| Crystal | Space group | Method | Bulk modulus K [GPa] |
|---|---|---|---|
| Na3FeF6 | P21/c | r2SCAN+U | 53 |
| V4SiC3 | No. 194 | r2SCAN | 253 |
| TaCuZn2 | No. 123 | r2SCAN | 153 |
| Mg2ZnWN4 | No. 121 | r2SCAN | 141 |
| La2Pt3Ga6 | No. 189 | r2SCAN | 102 |
| Mg2PtAl3 | No. 194 | r2SCAN | 102 |
| Y2Cu2Bi | No. 127 | r2SCAN | 76 |
| TaNbNi | No. 46 | r2SCAN | 217 |
| ZrV2Se4 | No. 8 | r2SCAN | 65 |
| Hf(AsO4)F | C2/m | r2SCAN | 129 |
| Sr2InSn | No. 225 | r2SCAN | 32 |
| Ba2SrS3 | No. 71 | r2SCAN+rVV10 | 49 |
| C13H13NO2 | No. 4 | r2SCAN+rVV10 | 13 |
| La7SiBi2N2 | No. 139 | r2SCAN+rVV10 | 65 |
| La8As4PSe3 | No. 166 | r2SCAN+rVV10 | 75 |
| Ba2CaCuGa2F14 | C2/c | r2SCAN | 62 |
| Rb2CdPb | No. 63 | r2SCAN | 12 |
| Ta2NbPt3 | No. 51 | r2SCAN | 260 |
| LaFeBC | No. 129 | r2SCAN | 117 |
| Ca2Ni4SnSi | No. 164 | r2SCAN | 76 |
| Sc4Ge3 | No. 220 | r2SCAN | 87 |
| Ti8FeAg3 | No. 123 | r2SCAN | 129 |
| Pd4CuAl3 | No. 123 | r2SCAN | 171 |
| CaPd7 | No. 225 | r2SCAN | 146 |